DFT results

crystal & symmetry & system & functional & remark & result \\
\hline
YScMn2CSi2 (010) & Cm, No. 8 & 7.4 Å thick film & r2SCAN+rVV10 & - & surface energy 2.2 J/m² \\
Cr2NbMoN4 (chromium niobium molybdenum nitride) & P3m1, No. 156 & C on the N site (C_{N}) (next to 3 Cr and 3 Nb), sublattice concentration 1/16 & DFT-r2SCAN & - & density of states within about 0.4 eV of the Fermi level 0.495 states/eV per atom \\
intermetallic FePdNi3 & P-1, No. 2 & - & DFT-r2SCAN & - & lattice constant a 4.411 Å; lattice constant b 5.170 Å; lattice constant c 5.648 Å; density 9.533 g/cm³; mean distance to the nearest neighbour 2.466 Å; shortest distance between two atoms 2.433 Å \\
Rh3Co4 & R-3m & (11-20) surface, 6.5 Å film & DFT-PBEsol & - & net moment 1.3 μB per atom \\
intermetallic CrCo5 & - & (100) surface slab, roughly 7 Å in thickness, a {110} face of the cubic parent, outermost cobalt substituted with manganese & DFT-PBEsol & doubtful & density of states within about 0.2 eV of the Fermi level 1.188 states/eV per atom; spin polarisation near the Fermi level -22.50 %; largest spin moment on one atom 3.165 μB \\
intermetallic SrZn2InGa & Imm2, No. 44 & - & MACE-MPA-0 (machine-learned potential) & - & volume 23 Å³ per atom \\
In3AlSbAs3 & Amm2 & - & PET-OMAD-S (machine-learned potential) & - & shear modulus (Hill average) 25.24 GPa; Young's modulus (Hill average) 65.31 GPa; highest zone-centre vibration of the computed cell 326.4 cm⁻¹; energy of mixing from In3AlSb4 and In3AlAs4 in the Amm2 structure 7.168 meV/atom; Poisson's ratio (Hill average) 0.294; Vickers hardness (empirical estimate) 3.811 GPa \\
K5CoPoO2 & P4/mmm & - & r2SCAN+rVV10 & - & computed widest gap near the Fermi level 0.828 eV; computed gap between filled and empty levels 0.605 eV \\
intermetallic LaIr3Ni2 & P6/mmm, No. 191 & - & DFT-PBEsol & - & density of states within about 0.4 eV of the Fermi level 0.910 states/eV per atom \\
intermetallic NbIr (100) & Pmma, No. 51 & 6.8 Å thick film & r2SCAN+SOC & - & work function 4.6 eV \\
Fe6CoGe (iron cobalt germanide) & C2/m, No. 12 & - & HISS & - & density of states within about 0.4 eV of the Fermi level 0.175 states/eV per atom; spin polarisation near the Fermi level 7.42 %; largest spin moment on one atom 3.266 μB \\
intermetallic Ta2Nb & I4/mmm, No. 139 & - & DFT-PBEsol & - & energy of formation 0.0 eV per atom \\
intermetallic SrMg5Zn2 & Immm, No. 71 & In on the Mg site (In_{Mg}) (10-fold site), sublattice concentration 1/15 & DFT-HSE06 & - & density of states within about 0.4 eV of the Fermi level 0.404 states/eV per atom \\
intermetallic Pt3In (0001) & P63/mmc, No. 194 & 6.9 Å thick film & DFT-r2SCAN & - & mean distance to the nearest neighbour 2.804 Å; distance between the film's outermost nuclei 4.851 Å; shortest distance between two atoms 2.793 Å \\
Cu2ZnAsS4 & I-42m, No. 121 & P on the S site (P_{S}), sublattice concentration 1/16 & DFT-HSE06 & doubtful: the cells may differ in a second way, such as a distortion that only some of them made, so their differences needn't come from the stated change & substitution energy 0.3 eV \\
intermetallic MnRhCoGa (110) & F-43m, No. 216 & 8.2 Å thick film & DFT-HSE06 & - & computed band gap 0.0 eV \\
Cs3RhF6 & R-3 & - & DFT-PBEsol & - & lattice constant a 6.792 Å; lattice constant c 15.62 Å \\
intermetallic Sr2CuGa & R3m, No. 160 & Ca on the Sr site (Ca_{Sr}) (site 1 of 2), sublattice concentration 1/14 & DFT-HSE06 & - & substitution energy 0.0 eV \\
K2CdSnS4 (potassium cadmium tin sulfide) & I-42m, No. 121 & - & DFT (LDA) & doubtful: it includes the strain energy of another functional's geometry & energy of formation -0.9 eV per atom \\
SrSnS2 (strontium tin sulfide) & P21/m, No. 11 & (010) surface, 10.4 Å thick film & vdW-DF2 & - & electron affinity 3.6 eV \\
Cd4Zn2Se5Te & Cm, No. 8 & - & DFT-r2SCAN & - & energy of formation -0.7 eV per atom \\
In2Ga3Al3N8 (indium gallium aluminum nitride) & R3m, No. 160 & - & AM05 & doubtful: it includes the strain energy of another functional's geometry & energy of formation -0.5 eV per atom \\
indium antimonide (InSb) & Cmcm, No. 63 & Co on the In site (Co_{In}) (site 1 of 2), x_Co = 8.33% & DFT-r2SCAN & - & mean distance from the doped site to its 8 nearest neighbours 2.895 Å; change in volume per atom -2.035 % \\
LaNi4Ge2 (lanthanum nickel germanide) & I4/mcm, No. 140 & (101) surface, 7.8 Å thick film & DFT-PBEsol & - & density of states within about 0.2 eV of the Fermi level 0.753 states/eV per atom \\